First-principles data

Within r2SCAN, rhombohedral Fe₂La₅B₆ (R3̄m) is found to have an electric field gradient (EFG) Vzz at iron nuclei of 5.86 ×10²¹ V/m², an asymmetry parameter of the electric field gradient at Fe of 0.00, an electric field gradient (EFG) Vzz at boron nuclei of 0.45 ×10²¹ V/m², an asymmetry parameter of the electric field gradient at B of 0.05, an absolute value of eQV_zz/h at the boron nucleus of 0.443 MHz and a max. NQR freq. (B) of 0.222 MHz.
monoclinic lanthanum metaphosphate (Cc) was studied in r2SCAN, where its electric field gradient (EFG) Vzz at lanthanum nuclei equals -7.34 ×10²¹ V/m², its asymmetry parameter of the electric field gradient at La equals 0.29, its absolute value of eQV_zz/h at the lanthanum nucleus equals 36.5 MHz and its max. NQR freq. (La) equals 7.76 MHz.
monoclinic Pb₂AgK₃O₆ (C2/m) was studied in r2SCAN, where its electric field gradient (EFG) Vzz at silver nuclei equals 7.13 ×10²¹ V/m², its asymmetry parameter of the electric field gradient at Ag equals 0.43, its electric field gradient (EFG) Vzz at lead nuclei equals 7.30 ×10²¹ V/m² and its asymmetry parameter of the electric field gradient at Pb equals 0.49.
monoclinic GaZnAg₃ (C2/m) was studied in r2SCAN, where its electric field gradient (EFG) Vzz at zinc nuclei equals 4.33 ×10²¹ V/m², its asymmetry parameter of the electric field gradient at Zn equals 0.10, its absolute value of eQV_zz/h at the zinc nucleus equals 12.8 MHz, its max. NQR freq. (Zn) equals 3.82 MHz, its electric field gradient (EFG) Vzz at gallium nuclei equals 6.72 ×10²¹ V/m² and its asymmetry parameter of the electric field gradient at Ga equals 0.65.
Within r²SCAN+U, monoclinic CeRb₂CsCl₆ (P2₁/c) is found to have an electric field gradient (EFG) Vzz at cesium nuclei of -5.48 ×10²¹ V/m², an asymmetry parameter of the electric field gradient at Cs of 0.46, an absolute value of eQV_zz/h at the cesium nucleus of 0.454 MHz, a max. NQR freq. (Cs) of 0.095 MHz, an electric field gradient (EFG) Vzz at rubidium nuclei of 2.81 ×10²¹ V/m² and an asymmetry parameter of the electric field gradient at Rb of 0.59.
orthorhombic CuPtNi₄ (Cmmm) was studied in r2SCAN, where its electric field gradient (EFG) Vzz at copper nuclei equals 2.24 ×10²¹ V/m², its asymmetry parameter of the electric field gradient at Cu equals 0.18, its absolute value of eQV_zz/h at the copper nucleus equals 11.9 MHz and its max. NQR freq. (Cu) equals 6.00 MHz.
orthorhombic CoMg₂La (Cmcm) was studied in r2SCAN, where its electric field gradient (EFG) Vzz at lanthanum nuclei equals 1.95 ×10²¹ V/m², its asymmetry parameter of the electric field gradient at La equals 0.87, its absolute value of eQV_zz/h at the lanthanum nucleus equals 9.72 MHz, its max. NQR freq. (La) equals 1.91 MHz, its electric field gradient (EFG) Vzz at magnesium nuclei equals -1.00 ×10²¹ V/m² and its asymmetry parameter of the electric field gradient at Mg equals 0.54.
Within r2SCAN, orthorhombic Pd₈Mg₂Se (Immm) is found to have an electric field gradient (EFG) Vzz at magnesium nuclei of -0.36 ×10²¹ V/m², an asymmetry parameter of the electric field gradient at Mg of 0.28, an absolute value of eQV_zz/h at the magnesium nucleus of 1.73 MHz, a max. NQR freq. (Mg) of 0.512 MHz, an electric field gradient (EFG) Vzz at selenium nuclei of -6.10 ×10²¹ V/m² and an asymmetry parameter of the electric field gradient at Se of 0.72.
Within r2SCAN, monoclinic In₂Pd₂Y (P2₁/m) is found to have an electric field gradient (EFG) Vzz at yttrium nuclei of 14.3 ×10²¹ V/m² and an asymmetry parameter of the electric field gradient at Y of 0.12.
Within r²SCAN+rVV10, rhombohedral YLa₃Ba₃Te₈ (R3̄m) is found to have an electric field gradient (EFG) Vzz at barium nuclei of -3.19 ×10²¹ V/m², an asymmetry parameter of the electric field gradient at Ba of 0.06, an absolute value of eQV_zz/h at the barium nucleus of 18.2 MHz, a max. NQR freq. (Ba) of 9.10 MHz, an electric field gradient (EFG) Vzz at lanthanum nuclei of -1.32 ×10²¹ V/m² and an asymmetry parameter of the electric field gradient at La of 0.45.
Within r2SCAN, tetragonal Sn₃AlNi₁₂ (P4/mmm) is found to have an electric field gradient (EFG) Vzz at aluminum nuclei of -0.01 ×10²¹ V/m².
Within r²SCAN+U+rVV10, rhombohedral SnMn₃Br₈ (R3̄m) is found to have an electric field gradient (EFG) Vzz at manganese nuclei of -1.10 ×10²¹ V/m², an asymmetry parameter of the electric field gradient at Mn of 0.95, an absolute value of eQV_zz/h at the manganese nucleus of 8.76 MHz, a max. NQR freq. (Mn) of 2.34 MHz, an electric field gradient (EFG) Vzz at tin nuclei of 2.30 ×10²¹ V/m² and an asymmetry parameter of the electric field gradient at Sn of 0.00.
Hf2V4Cu3C3 (C2/c) was studied in r2SCAN, where its electric field gradient (EFG) Vzz at hafnium nuclei equals 14.9 ×10²¹ V/m², its asymmetry parameter of the electric field gradient at Hf equals 0.24, its absolute value of eQV_zz/h at the hafnium nucleus equals 1217 MHz and its max. NQR freq. (Hf) equals 259 MHz.
orthorhombic Mg₃Li₂H₈ (Cmce) was studied in r2SCAN, where its electric field gradient (EFG) Vzz at lithium nuclei equals 0.061 ×10²¹ V/m², its asymmetry parameter of the electric field gradient at Li equals 0.24, its absolute value of eQV_zz/h at the lithium nucleus equals 0.059 MHz and its max. NQR freq. (Li) equals 0.030 MHz.
Within r2SCAN, SrBiO2Br (Cmcm) is found to have an electric field gradient (EFG) Vzz at bromine nuclei of -1.00 ×10²¹ V/m², an asymmetry parameter of the electric field gradient at Br of 0.00, an absolute value of eQV_zz/h at the bromine nucleus of 7.48 MHz and a max. NQR freq. (Br) of 3.74 MHz.
Within r²SCAN+rVV10, tetragonal PaRb₂I₂Br₄ (I4/mmm) is found to have an electric field gradient (EFG) Vzz at rubidium nuclei of 0.84 ×10²¹ V/m², an asymmetry parameter of the electric field gradient at Rb of 0.00, an absolute value of eQV_zz/h at the rubidium nucleus of 2.71 MHz, a max. NQR freq. (Rb) of 1.36 MHz, an electric field gradient (EFG) Vzz at iodine nuclei of 5.28 ×10²¹ V/m² and an asymmetry parameter of the electric field gradient at I of 0.00.
orthorhombic VFr₂S₂ (Ibam) was studied in r²SCAN+rVV10, where its electric field gradient (EFG) Vzz at francium nuclei equals -12.8 ×10²¹ V/m², its asymmetry parameter of the electric field gradient at Fr equals 0.21, its electric field gradient (EFG) Vzz at vanadium nuclei equals 3.35 ×10²¹ V/m², its asymmetry parameter of the electric field gradient at V equals 0.17, its absolute value of eQV_zz/h at the vanadium nucleus equals 4.21 MHz and its max. NQR freq. (V) equals 0.899 MHz.
Within r2SCAN, K6Na14ZnTl18 (Pm-3) is found to have an electric field gradient (EFG) Vzz at potassium nuclei of -1.98 ×10²¹ V/m², an asymmetry parameter of the electric field gradient at K of 0.21, an absolute value of eQV_zz/h at the potassium nucleus of 2.89 MHz, a max. NQR freq. (K) of 1.46 MHz and an electric field gradient (EFG) Vzz at zinc nuclei of 0.00 ×10²¹ V/m².
triclinic C₁₈H₁₀Cl₈CuF₄N₂S₂ (P1̄) was studied in r²SCAN+rVV10, where its electric field gradient (EFG) Vzz at nitrogen nuclei equals -5.26 ×10²¹ V/m², its asymmetry parameter of the electric field gradient at N equals 0.17, its absolute value of eQV_zz/h at the nitrogen nucleus equals 2.60 MHz, its max. NQR freq. (N) equals 2.06 MHz, its electric field gradient (EFG) Vzz at copper nuclei equals -4.20 ×10²¹ V/m² and its asymmetry parameter of the electric field gradient at Cu equals 0.23.
filled β-Mn-type Re₂Mo₃C was studied in r2SCAN, where its electric field gradient (EFG) Vzz at molybdenum nuclei equals 9.48 ×10²¹ V/m², its asymmetry parameter of the electric field gradient at Mo equals 0.27, its absolute value of eQV_zz/h at the molybdenum nucleus equals 5.05 MHz, its max. NQR freq. (Mo) equals 1.49 MHz, its electric field gradient (EFG) Vzz at rhenium nuclei equals 7.87 ×10²¹ V/m² and its asymmetry parameter of the electric field gradient at Re equals 0.00.
PtRuO4 (P21/c) was studied in r2SCAN, where its electric field gradient (EFG) Vzz at ruthenium nuclei equals 12.4 ×10²¹ V/m², its asymmetry parameter of the electric field gradient at Ru equals 0.58, its absolute value of eQV_zz/h at the ruthenium nucleus equals 138 MHz and its max. NQR freq. (Ru) equals 39.2 MHz.
Within r²SCAN+rVV10, FrLaTe4 (P4/nbm) is found to have an electric field gradient (EFG) Vzz at tellurium nuclei of 73.8 ×10²¹ V/m² and an asymmetry parameter of the electric field gradient at Te of 0.12.
Within r2SCAN, tetragonal AlZnPt₂Y (I4̄m2) is found to have an electric field gradient (EFG) Vzz at aluminum nuclei of -1.00 ×10²¹ V/m², an asymmetry parameter of the electric field gradient at Al of 0.00, an absolute value of eQV_zz/h at the aluminum nucleus of 3.53 MHz and a max. NQR freq. (Al) of 1.06 MHz.
Within r²SCAN+rVV10, orthorhombic Cs₅AsSe₄Cl₂ (Amm2) is found to have an electric field gradient (EFG) Vzz at arsenic nuclei of 2.05 ×10²¹ V/m², an asymmetry parameter of the electric field gradient at As of 0.59, an absolute value of eQV_zz/h at the arsenic nucleus of 15.4 MHz, a max. NQR freq. (As) of 8.14 MHz, an electric field gradient (EFG) Vzz at chlorine nuclei of -1.15 ×10²¹ V/m² and an asymmetry parameter of the electric field gradient at Cl of 0.56.